Calculations on Zr<sub>11</sub>C<sub>10</sub>O<sub>2</sub> (P-3m1) with DFT (r2SCAN) yield a bulk modulus B<sub>0</sub> of 215 GPa. Calculations on Mg3Ge3V2O12 (C2/c) with r2SCAN+U yield a bulk modulus B<sub>0</sub> of 100 GPa. Calculations on Li<sub>2</sub>TiTaAl<sub>4</sub> (P4/mmm) with DFT-PBEsol yield a bulk modulus B<sub>0</sub> of 80 GPa. With r2SCAN+rVV10, we obtain for CsHf<sub>4</sub>ON<sub>5</sub> (R-3m) a bulk modulus B<sub>0</sub> of 98 GPa. Calculations on CuGa<sub>3</sub>O<sub>6</sub> (Cm) with r2SCAN+U yield a bulk modulus B<sub>0</sub> of 172 GPa. With DFT (LDA), we obtain for RuZn (P4/nmm) a bulk modulus B<sub>0</sub> of 200 GPa. With DFT (r2SCAN), we obtain for Ba4Sc3TcO12 (Cmmm) a bulk modulus B<sub>0</sub> of 129 GPa. With DFT (r2SCAN), we obtain for V<sub>4</sub>Si<sub>2</sub>C (Pbam) a bulk modulus B<sub>0</sub> of 207 GPa. With r2SCAN+rVV10, we obtain for MoCd<sub>8</sub>As<sub>15</sub> (P1) a bulk modulus B<sub>0</sub> of 42 GPa. Calculations on Ti3Pt7Au4 (Cmmm) with DFT (r2SCAN) yield a bulk modulus B<sub>0</sub> of 212 GPa. Calculations on In3GaGe10N16 (P1) with DFT (r2SCAN) yield a bulk modulus B<sub>0</sub> of 168 GPa. Calculations on Tl<sub>23</sub>Cu<sub>8</sub>MoBr<sub>48</sub> (P1) with r2SCAN+U+rVV10 yield a bulk modulus B<sub>0</sub> of 27 GPa. Calculations on NaAgMgGeO<sub>4</sub> (Pc) with DFT (r2SCAN) yield a bulk modulus B<sub>0</sub> of 88 GPa. With DFT (r2SCAN), we obtain for ZrTaCN (P4/mmm) a bulk modulus B<sub>0</sub> of 297 GPa. Calculations on Ni3InSnS2 (C2/m) with DFT (r2SCAN) yield a bulk modulus B<sub>0</sub> of 65 GPa. With DFT-PBEsol, we obtain for Fe<sub>7</sub>Rh<sub>2</sub>Al (P4/mmm) a bulk modulus B<sub>0</sub> of 196 GPa. Calculations on CaY<sub>14</sub>HfON<sub>15</sub> (Imm2) with r2SCAN+rVV10 yield a bulk modulus B<sub>0</sub> of 174 GPa. Calculations on LaCu<sub>9</sub>Cd<sub>2</sub> (P6<sub>3</sub>/mmc) with DFT (r2SCAN) yield a bulk modulus B<sub>0</sub> of 113 GPa. Calculations on Sr3SnNb8O24 (C2) with DFT (r2SCAN) yield a bulk modulus B<sub>0</sub> of 107 GPa. Calculations on HoIrPb (P-62m) with DFT (r2SCAN) yield a bulk modulus B<sub>0</sub> of 121 GPa. With DFT (r2SCAN), we obtain for Ta<sub>3</sub>Co<sub>2</sub>Hg<sub>2</sub> (I4/mmm) a bulk modulus B<sub>0</sub> of 139 GPa. With r2SCAN+rVV10, we obtain for Na<sub>2</sub>Li<sub>7</sub>Mg<sub>3</sub>Au<sub>6</sub>In<sub>3</sub>Sn<sub>3</sub> (P3m1) a bulk modulus B<sub>0</sub> of 64 GPa. Calculations on alpha-NaFeO2 (R-3m) with DFT (r2SCAN) yield a bulk modulus B<sub>0</sub> of 127 GPa. Calculations on Ba3Ir2O9 (P-3m1) with DFT (r2SCAN) yield a bulk modulus B<sub>0</sub> of 89 GPa.